Simulation summary

amorphous indium-zinc oxide (1:2 In:Zn), O atom (bonded to 1 In and 3 Zn; 3.59 Å from the defect) at an O vacancy holding one H (charge -1; as H on metal; the missing O was bonded to 4 Zn; nearest metals Zn at 1.7 Å, Zn at 1.7 Å, Zn at 1.9 Å, Zn at 2.3 Å and Zn at 3.2 Å) by LAK on r²SCAN geometries (remark: such values missed their lab check; a learned potential made the glass; it may ionize in a larger cell; metals trap two of the electrons, and in HSE06 such forms are almost never as stable as charge +1) => quadrupole coupling C_Q of ¹⁷O 3.07 MHz
amorphous In-Ga-Zn-O (In:Ga:Zn = 2:3:1), O atom (of a hydroxyl; neighbours Ga at 1.83 Å (which has 4 O), In at 2.15 Å (6 O); H at 1.043 Å; 1.04 Å from the defect) at interstitial H (charge -1; as a hydroxyl; nearest metals Ga at 2.4 Å, Ga at 2.5 Å, In at 2.6 Å, Ga at 2.8 Å and In at 3.2 Å) by r²SCAN (remark: such values missed their lab check; a learned potential made the glass; the structure isn't a minimum in HSE06; metals trap two of the electrons, and in HSE06 such forms are almost never as stable as charge +1) => quadrupole coupling C_Q of ¹⁷O 6.50 MHz, field-gradient asymmetry η 0.24
amorphous Ga-Zn oxide (Ga:Zn = 2:1), O atom (bonded to 3 Ga and 1 Zn at 1.90 to 2.05 Å), defect-free, quenched sample 4 by r²SCAN with semicore states (remark: such values missed their lab check; a learned potential made the glass) => quadrupole coupling C_Q of ¹⁷O 2.00 MHz
amorphous indium-gallium oxide (1:5 In:Ga), O atom (bonded to 2 In and 2 Ga; 3.36 Å from the defect) at interstitial H (charge -1; as a hydroxyl; nearest metals Ga at 2.6 Å, Ga at 2.6 Å, Ga at 2.7 Å, Ga at 2.8 Å and Ga at 3.0 Å) by r²SCAN (remark: such values missed their lab check; a learned potential made the glass; metals trap two of the electrons, and in HSE06 such forms are almost never as stable as charge +1; includes a lasting rearrangement of the glass) => quadrupole coupling C_Q of ¹⁷O 2.42 MHz, field-gradient asymmetry η 0.35
amorphous In-Ga oxide (In:Ga = 1:1), O atom (bonded to 3 Ga; 3.41 Å from the defect) at interstitial H (charge -1; as a hydroxyl; nearest metals Ga at 2.3 Å, Ga at 2.6 Å, In at 2.6 Å, Ga at 2.7 Å and In at 2.7 Å) by HSE06 on r²SCAN geometries (remark: such values missed their lab check; a learned potential made the glass; metals trap two of the electrons, and in HSE06 such forms are almost never as stable as charge +1; includes a lasting rearrangement of the glass) => quadrupole coupling C_Q of ¹⁷O 5.35 MHz
amorphous gallium-zinc oxide (1:1 Ga:Zn), O atom (bonded to 2 Ga and 1 Zn at 1.84 to 1.96 Å), melt-quench model no. 3, without defects by r²SCAN with semicore states (remark: such values missed their lab check; a learned potential made the glass) => quadrupole coupling C_Q of ¹⁷O 4.97 MHz
amorphous In-Ga-Zn-O (In:Ga:Zn = 1:4:1), O atom (bonded to 1 In and 2 Ga; to 1 In, 1 Ga and 1 Zn without the defect; 3.44 Å from the defect) at interstitial H (charge -1; as a hydroxyl; nearest metals Zn at 2.4 Å, Ga at 2.5 Å, Zn at 2.6 Å, Ga at 2.6 Å and In at 3.1 Å) by HSE06 on r²SCAN geometries (remark: such values missed their lab check; a learned potential made the glass; metals trap two of the electrons, and in HSE06 such forms are almost never as stable as charge +1; includes a lasting rearrangement of the glass) => quadrupole coupling C_Q of ¹⁷O 6.23 MHz
amorphous In-Ga-Zn-O (In:Ga:Zn = 3:1:1), O atom (bonded to 2 In, 1 Ga and 1 Zn; 2.74 Å from the defect) at interstitial H (charge -1; as a hydroxyl; nearest metals Ga at 2.5 Å, In at 2.6 Å, In at 2.7 Å, Zn at 2.8 Å and In at 2.8 Å) by LAK on r²SCAN geometries (remark: such values missed their lab check; a learned potential made the glass; it may ionize in a larger cell; metals trap two of the electrons, and in HSE06 such forms are almost never as stable as charge +1) => quadrupole coupling C_Q of ¹⁷O -2.20 MHz
amorphous indium-zinc oxide (1:5 In:Zn), O atom (bonded to 2 In and 2 Zn; 3.75 Å from the defect) at interstitial H (charge +1; as a hydroxyl; nearest metals Zn at 2.4 Å, Zn at 2.5 Å, Zn at 2.5 Å, Zn at 2.6 Å and In at 2.7 Å) by LAK on r²SCAN geometries (remark: such values missed their lab check; a learned potential made the glass) => quadrupole coupling C_Q of ¹⁷O -2.47 MHz
In<sub>2</sub>O<sub>3</sub> in the amorphous phase, O atom (bonded to 3 In; 2.67 Å from the defect) at an O vacancy (charge 0; the missing O was bonded to 3 In; nearest metals In at 1.9 Å, In at 2.0 Å, In at 2.3 Å, In at 2.5 Å and In at 3.4 Å) by HSE06 on r²SCAN geometries (remark: such values missed their lab check; a learned potential made the glass; it may ionize in a larger cell; includes a lasting rearrangement of the glass) => quadrupole coupling C_Q of ¹⁷O 6.10 MHz
a-InGaZnO<sub>4</sub> cooled at a rate of 270 × 10¹² K/s, O atom (bonded to 2 Ga; 3.70 Å from the defect) at an O vacancy with one H 2.7 Å away (charge -1; as H on metal; the missing O was bonded to 1 In, 1 Ga and 1 Zn; the metals nearest to the vacant site are In at 1.3 Å, Ga at 1.6 Å, Zn at 2.7 Å, In at 3.1 Å and Ga at 3.4 Å) by r²SCAN (remark: such values missed their lab check; a learned potential made the glass; metals trap two of the electrons, and in HSE06 such forms are almost never as stable as charge +1) => quadrupole coupling C_Q of ¹⁷O -5.36 MHz, field-gradient asymmetry η 0.83
amorphous Ga-Zn oxide (Ga:Zn = 5:1), O atom (bonded to 3 Ga; 2.77 Å from the defect) at an O vacancy holding one H (charge +1; as H on metal; the missing O was bonded to 3 Ga; nearest metals Ga at 1.9 Å, Ga at 2.0 Å, Ga at 2.1 Å, Ga at 3.0 Å and Ga at 3.5 Å) by HSE06 on r²SCAN geometries (remark: such values missed their lab check; a learned potential made the glass) => quadrupole coupling C_Q of ¹⁷O 5.41 MHz
amorphous indium-gallium oxide (2:1 In:Ga), O atom (bonded to 3 In and 1 Ga; 2.59 Å from the defect) at an O vacancy (charge 0; the missing O was bonded to 4 In; nearest metals In at 1.6 Å, In at 2.2 Å, In at 2.2 Å, In at 2.6 Å and In at 3.6 Å) by r²SCAN (remark: such values missed their lab check; a learned potential made the glass) => quadrupole coupling C_Q of ¹⁷O 2.90 MHz, field-gradient asymmetry η 0.79
amorphous In-Ga-Zn oxide (In:Ga:Zn = 1:3:2), O atom (bonded to 3 Ga; 3.49 Å from the defect) at interstitial H (charge +1; as a hydroxyl; nearest metals Ga at 2.3 Å, Zn at 2.4 Å, Zn at 2.4 Å, Ga at 2.7 Å and Zn at 2.7 Å) by HSE06 on r²SCAN geometries (remark: such values missed their lab check; a learned potential made the glass) => quadrupole coupling C_Q of ¹⁷O 5.91 MHz
amorphous Ga-Zn oxide (Ga:Zn = 1:2), O atom (bonded to 1 Ga and 3 Zn; 3.70 Å from the defect) at interstitial H (charge -1; as a hydroxyl; nearest metals Ga at 2.5 Å, Zn at 2.6 Å, Zn at 2.7 Å, Zn at 2.8 Å and Ga at 2.8 Å) by r²SCAN (remark: such values missed their lab check; a learned potential made the glass; metals trap two of the electrons, and in HSE06 such forms are almost never as stable as charge +1) => quadrupole coupling C_Q of ¹⁷O -2.73 MHz, field-gradient asymmetry η 0.48
amorphous In-Ga-Zn oxide (In:Ga:Zn = 2:1:1), O atom (bonded to 1 In and 2 Ga; 2.70 Å from the defect) at an O vacancy holding one H (charge +1; as H on metal; the missing O was bonded to 3 In; nearest metals In at 1.9 Å, In at 2.1 Å, In at 2.3 Å, In at 3.1 Å and Ga at 3.3 Å) by r²SCAN (remark: such values missed their lab check; a learned potential made the glass) => quadrupole coupling C_Q of ¹⁷O 3.22 MHz, field-gradient asymmetry η 0.45
amorphous indium-zinc oxide (5:1 In:Zn), O atom (bonded to 3 In; 3.09 Å from the defect) at interstitial H (charge -1; as H on metal; nearest metals Zn at 1.7 Å, In at 2.2 Å, In at 2.4 Å, Zn at 3.1 Å and In at 3.1 Å) by HSE06 on r²SCAN geometries (remark: such values missed their lab check; a learned potential made the glass; usually not the lowest form at this charge; includes a lasting rearrangement of the glass) => quadrupole coupling C_Q of ¹⁷O 4.91 MHz
amorphous In-Ga-Zn oxide (In:Ga:Zn = 1:3:6), O atom (bonded to 1 In and 3 Zn; 3.40 Å from the defect) at an O vacancy (charge 0; the missing O was bonded to 4 Zn; nearest metals Zn at 1.6 Å, Zn at 1.8 Å, Zn at 1.9 Å, Zn at 2.6 Å and Ga at 3.5 Å) by HSE06 on r²SCAN geometries (remark: such values missed their lab check; a learned potential made the glass) => quadrupole coupling C_Q of ¹⁷O 1.76 MHz
amorphous indium-gallium oxide (1:2 In:Ga), O atom (bonded to 1 In and 2 Ga; 1.64 Å from the defect) at interstitial H (charge +1; as a hydroxyl; nearest metals Ga at 2.2 Å, Ga at 2.4 Å, Ga at 2.5 Å, In at 2.9 Å and Ga at 3.3 Å) by r²SCAN (remark: such values missed their lab check; a learned potential made the glass; the sign means little, as η is near 1) => quadrupole coupling C_Q of ¹⁷O 3.59 MHz, field-gradient asymmetry η 0.95
amorphous In-Ga-Zn-O (In:Ga:Zn = 4:1:1), O atom (bonded to 3 In; to 3 In and 1 Ga without the defect; 2.73 Å from the defect) at an O vacancy holding one H (charge -1; as H on metal; the missing O was bonded to 1 In and 2 Ga; nearest metals Ga at 1.6 Å, In at 1.7 Å, Ga at 2.1 Å, In at 3.5 Å and In at 3.6 Å) by r²SCAN (remark: such values missed their lab check; a learned potential made the glass; it may ionize in a larger cell; metals trap two of the electrons, and in HSE06 such forms are almost never as stable as charge +1) => quadrupole coupling C_Q of ¹⁷O 2.82 MHz, field-gradient asymmetry η 0.76
amorphous indium-zinc oxide (1:1 In:Zn), O atom (bonded to 1 In and 3 Zn; 3.20 Å from the defect) at an O vacancy holding one H (charge -1; as H on metal; the missing O was bonded to 1 In and 2 Zn; nearest metals Zn at 1.7 Å, Zn at 1.9 Å, In at 2.1 Å, Zn at 3.3 Å and Zn at 3.5 Å) by HSE06 on r²SCAN geometries (remark: such values missed their lab check; a learned potential made the glass; it may ionize in a larger cell; metals trap two of the electrons, and in HSE06 such forms are almost never as stable as charge +1; the sign means little, as η is near 1) => quadrupole coupling C_Q of ¹⁷O 2.10 MHz
amorphous In-Ga-Zn oxide (In:Ga:Zn = 1:2:1), O atom (bonded to 1 In, 2 Ga and 1 Zn at 1.84 to 2.33 Å), defect-free, quenched sample 8 by LAK on r²SCAN geometries (remark: such values missed their lab check; a learned potential made the glass) => quadrupole coupling C_Q of ¹⁷O -3.31 MHz
amorphous In-Ga-Zn-O (In:Ga:Zn = 1:1:4), O atom (bonded to 2 In and 2 Zn; 3.10 Å from the defect) at interstitial H (charge -1; as a hydroxyl; nearest metals Zn at 2.5 Å, In at 2.6 Å, Zn at 2.9 Å, In at 2.9 Å and Zn at 3.4 Å) by HSE06 on r²SCAN geometries (remark: such values missed their lab check; a learned potential made the glass; metals trap two of the electrons, and in HSE06 such forms are almost never as stable as charge +1; includes a lasting rearrangement of the glass) => quadrupole coupling C_Q of ¹⁷O 3.64 MHz
amorphous indium-zinc oxide (1:3 In:Zn), O atom (bonded to 1 In and 3 Zn; 2.18 Å from the defect) at an O vacancy holding two H (charge 0; as two H on metals; the missing O was bonded to 1 In and 3 Zn; nearest metals In at 2.0 Å, Zn at 2.1 Å, Zn at 2.1 Å, Zn at 2.3 Å and In at 3.3 Å) by HSE06 on r²SCAN geometries (remark: such values missed their lab check; a learned potential made the glass) => quadrupole coupling C_Q of ¹⁷O -1.65 MHz
amorphous indium-zinc oxide (2:1 In:Zn), O atom (bonded to 4 In; 3.11 Å from the defect) at an O vacancy (charge +2; the missing O was bonded to 3 In; nearest metals In at 2.3 Å, In at 2.7 Å, In at 2.8 Å, Zn at 2.9 Å and Zn at 3.0 Å) by HSE06 on r²SCAN geometries (remark: such values missed their lab check; a learned potential made the glass; includes a lasting rearrangement of the glass) => quadrupole coupling C_Q of ¹⁷O -2.80 MHz